Computed values

Compound; Symmetry; Case; Method; Remark; Result; measured
cubic NbTiMn4; F-43m; -; r2SCAN meta-GGA; doubtful; cell volume per atom 13.4 Å3/atom; -
tetragonal Ti4PdAg3; P4/mmm; -; AM05; -; density of states N(E) averaged over approximately E_F ± 0.2 eV 1.238 states/eV per atom; -
monoclinic RbKTe5; Cm; -; r2SCAN meta-GGA; without LO-TO splitting; highest Γ-point phonon frequency 166 cm⁻¹; -
NiO2; P63mc; -1.5% biaxial strain in the (0001) plane; vdW-DF-cx; "doubtful: it relaxed to a cell whose proportions differ from the given one's by over 8%; without LO-TO splitting"; highest Γ-point phonon frequency 672 cm⁻¹; -
GaO; F-43m; -; RPA@r2SCAN; -; formation energy from the elements -1.05 eV/atom; -
tetragonal Cd2AgZn; P4mm; keeping the Au2AgZn lattice; HISS; -; calculated E_g 0.00 eV; -
pyrite FeS2; Pa-3; at 5 GPa; mTASK; -; calculated E_g 1.17 eV; -
orthorhombic ZrO2; Pbca; -; SCAN+rVV10; -; calculated E_g 4.33 eV; ZrO2 (phase not stated): band gap 5.8 eV (gate oxide)
monoclinic ordered Sc0.5In0.5N; C2/m; +2.4% [001] uniaxial strain; DFT-LDA; -; calculated E_g 1.28 eV; -
HgYAuGa; F-43m; -; WC; -; density of states N(E) averaged over approximately E_F ± 0.2 eV 0.392 states/eV per atom; -
Ta2Al; P63/mmc; -; PET-OMat-S (machine-learned potential); without LO-TO splitting; highest Γ-point phonon frequency 328 cm⁻¹; -
orthorhombic La2In3Ge; Pmm2; -; HSE06 hybrid DFT; -; cell volume per atom 27.7 Å3/atom; -
monoclinic BiSbIn2S6; Pm; -; MGGAC; -; m_e* 0.37 m_0; -
rhombohedral In2BiSe; R-3m; -; r2SCAN meta-GGA; -; formation energy from the elements -0.23 eV/atom; -
Heusler TiPd2In; -; -; HSE06 hybrid DFT; without LO-TO splitting; highest Γ-point phonon frequency 191 cm⁻¹; -
rhombohedral Li2HfI6; R-3; -; PET-OMat-S+D3(BJ) (machine-learned potential); -; cell volume per atom 32.5 Å3/atom; -
monoclinic ordered In0.25Ga0.25Al0.5P; Cm; -; GAM; doubtful: it includes the strain energy of another functional's geometry; formation energy from the elements -0.10 eV/atom; -
monoclinic ordered Mg0.5Cd0.25Zn0.25Se; Cm; biaxial ε_∥ = -1.6%, (001) plane; GGA-PBEsol; -; calculated E_g 1.50 eV; -
trigonal AuAlS2; P3m1; -; PET-OMat-S+D3(BJ) (machine-learned potential); -; formation energy from the elements -0.66 eV/atom; -
orthorhombic MgAgAsO4; Cmcm; -; MS-B86bl; doubtful: it includes the strain energy of another functional's geometry; formation energy from the elements -1.34 eV/atom; -
trigonal SrLaAg2Ga2; P-3m1; -; r2SCAN meta-GGA; -; cell volume per atom 25.2 Å3/atom; -
monoclinic Zn2Sn2AsBi3; C2; -; r2SCAN meta-GGA; -; avg. distance from Bi to its 4 NNs 2.828 Å; -
tetragonal AgCuHgGeTe4; I-4; -; HSEsol; -; cell volume per atom 29.3 Å3/atom; -
rhombohedral In2SnS; R-3m; -; HSE06 hybrid DFT; -; cell volume per atom 25.3 Å3/atom; -
triclinic ZnC4H4SeS3; P1; -; DD-PBE0; -; calculated E_g 3.94 eV; -
Al4NP3; Amm2; -; HSE06 hybrid DFT; -; calculated E_g 0.47 eV; -
rhombohedral Al7P2AsSb4; R3m; -; PET-OMAD-S (machine-learned potential); without LO-TO splitting; highest Γ-point phonon frequency 415 cm⁻¹; -
InAl3Sb4; P-43m; at 2 GPa; r2SCAN meta-GGA; -; "lowest Γ-point phonon frequency excluding acoustic modes (imaginary reported as negative) 49.95 cm⁻¹; directionally averaged lattice thermal conductivity κ_L at 300 K 21.28 W/m·K; mean κ_lat of the monoisotopic crystal at T = 300 K 21.51 W/m·K"; -
rhombohedral LaAgZn2; R3m; -; MACE-MPA-0 (machine-learned potential); -; "shear modulus (VRH average) 20.76 GPa; Young's modulus (Voigt–Reuss–Hill average) 55.68 GPa; elastic stiffness constant C11 92.20 GPa; elastic stiffness constant C12 38.16 GPa; elastic stiffness constant C13 49.46 GPa; elastic stiffness constant C33 68.90 GPa"; -
tetragonal MgAgP; P4/nmm; -; PET-MAD-S 1.6 (machine-learned potential); -; "elastic stiffness constant C44 36.98 GPa; isotropic Poisson ratio (VRH) 0.315; longitudinal wave velocity of the polycrystalline aggregate 5.048 km s⁻¹; transverse sound velocity v_t of the polycrystalline aggregate 2.624 km s⁻¹; Debye temperature from elastic constants 335.9 K"; -
Ni5Au; P4/mmm; -; BEEF-vdW; -; "density of states N(E) averaged over approximately E_F ± 0.2 eV 1.593 states/eV per atom; degree of spin polarisation around E_F -78.94 %; shear modulus (VRH average) 58.19 GPa; Young's modulus (Voigt–Reuss–Hill average) 155.9 GPa; elastic stiffness constant C11 243.1 GPa; elastic stiffness constant C12 110.0 GPa"; -
layered LiNbO2; -; -1% [11-20] uniaxial strain; AM05; -; "orientationally averaged electronic relative permittivity ε_r,∞ 8.473; n_avg (long-wavelength limit, mean over directions) 2.911"; -